First-principles data

| crystal | space group | case | experiment | theory | remark | result |
|---|---|---|---|---|---|---|
| MgZn$_3$O$_4$ | I4/mmm, #139 | neutral magnesium-site vacancy (VMg), 40-atom cell, from the pure elements | - | TM | doubtful: it includes the strain energy of another functional's geometry | defect formation energy 6.99 eV |
| Cu$_2$SiSe$_4$ (101) | I$\bar{4}$2m, #121 | 14.2 Å film | - | WC | - | work function 5.54 eV |
| Hf6PtSe2 | P-62m | - | - | PBEsol | - | cell volume per atom 19.0 Å^3/atom |
| Rh$_2$Pd$_{13}$ (001) | P$\bar{1}$, #2 | 7.6 Å film | - | HISS | - | calculated energy gap 0.00 eV |
| CuPt-ordered InGaSb2 | R3m | (11-20) surface, 8.9 Å film | - | r2SCAN | - | mean nearest-neighbour (NN) spacing 2.697 angstrom; slab thickness d between the centres of the outermost atoms 7.648 angstrom; shortest interatomic distance 2.644 angstrom |
| MgCo2B2 | I4/mmm | (100) surface, 5.1 Å film | - | r2SCAN | - | mean nearest-neighbour (NN) spacing 2.048 angstrom; slab thickness d between the centres of the outermost atoms 3.424 angstrom; shortest interatomic distance 1.782 angstrom |
| MgSc$_6$Cu$_5$ | Cmmm, #65 | - | - | BEEF-vdW | - | N(E) within ~0.4 eV of E$_F$ 0.937 states/eV per atom |
| Pt$_2$Co$_3$NiCu$_6$ | Cm, #8 | - | - | r2SCAN | - | N(E) within ~0.4 eV of E$_F$ 0.650 states/eV per atom; spin polarization near the Fermi level -48.77 %; maximum site-projected spin moment 2.007 Bohr magnetons; mixing enthalpy with respect to Amm2 PtNi$_2$Cu$_3$ and Amm2 PtCo$_2$Cu$_3$ 7.190 meV atom⁻¹ |
| MnAu2Ag6 | C2/m | (100) surface, 11.7 Å film | - | PET-OMat-S (machine-learned potential) | - | surface energy 0.90 J m-2 |
| AgCu$_4$Sn | F$\bar{4}$3m, #216 | neutral silver-site vacancy (VAg), 24-atom cell | - | r2SCAN | - | average nearest-neighbor outward relaxation at the defect site -0.025 angstrom; displacement d$_{max}$ of the most displaced host atom 0.119 angstrom |
| Pt$_9$AuCu$_2$ | P4/mmm, #123 | neutral platinum-site vacancy (VPt) (site 1 of 4), 48-atom cell, from the pure elements | - | PET-OMat-S (machine-learned potential) | - | defect formation energy 0.68 eV |
| stannite-type Cu$_2$ZnSiTe$_4$ | - | - | a = 5.98, c = 11.78 Å (tetragonal) | r2SCAN | - | lattice parameter a 5.987 angstrom; c lattice constant 11.89 angstrom |
| In$_4$Ga$_3$As$_3$Sb$_4$ | P1, #1 | substitutional cadmium on the indium site (CdIn) (site 1 of 4), 1 in 8 | - | BEEF-vdW | doubtful: it includes the strain energy of another functional's geometry | substitutional energy 0.41 eV |
| ScInAl (11$\bar{2}$0) | P$\bar{6}$m2, #187 | 9.3 Å film | - | HSE06 | doubtful | N(E) within ~0.2 eV of E$_F$ 0.463 states/eV per atom |
| ZnCd$_2$Hg$_4$STe$_6$ | Cm, #8 | - | - | PET-MAD-S 1.6 (machine-learned potential) | - | ΔH$_f$ -0.38 eV atom⁻¹ |
| ScIrCoIn | F$\bar{4}$3m, #216 | - | - | r²SCAN+SOC | - | N(E) within ~0.4 eV of E$_F$ 0.399 states/eV per atom |
| Cd$_7$ZnS$_8$ | Imm2, #44 | substitutional mercury on the cadmium site (HgCd) (site 3 of 4), 1 in 14 | - | GW (G0W0 from r²SCAN) | - | calculated largest energy gap near the Fermi level 0.932 eV; calculated occupied-unoccupied gap 0.932 eV |
| Mg$_2$Cu$_4$SiGeS$_6$Se$_2$ | Cm, #8 | - | - | HSE06 | - | mixing enthalpy with respect to Cm MgCu$_2$SiS$_3$Se and Cm MgCu$_2$GeS$_3$Se 1.017 meV atom⁻¹ |
| Ta$_3$V$_7$Ge$_6$ | P$\bar{6}$2m, #189 | substitutional carbon on the germanium site (C$_{Ge}$) (next to 2 Ge, 2 Ta and 7 V), 1 in 12 | - | r2SCAN | - | substitutional energy 1.65 eV |
| Zr8CrFe2Pt | C222 | - | - | r2SCAN | - | N(E) within ~0.4 eV of E$_F$ 1.056 states/eV per atom; spin polarization near the Fermi level -3.92 % |
| Sc$_3$Ru$_2$Pt | P$\bar{3}$m1, #164 | neutral ruthenium-on-scandium antisite defect (RuSc) (next to 4 Pt and 4 Ru), 36-atom cell, from the pure elements | - | LDA | doubtful: it includes the strain energy of another functional's geometry | defect formation energy 3.26 eV |
| NiAuIn$_4$ (101) | P4/mmm, #123 | 11.0 Å film | - | HSE06 | - | work function 3.97 eV |
| Ga$_7$AlAsSb$_7$ | R3m, #160 | neutral aluminum-on-antimony antisite defect (AlSb) (site 7 of 7), 48-atom cell, from the pure elements | - | PBEsol | - | defect formation energy 1.48 eV |
| MgSbSe3 | R-3 | - | - | r²SCAN+D3(BJ) | - | median optical transition energy 4.254 eV |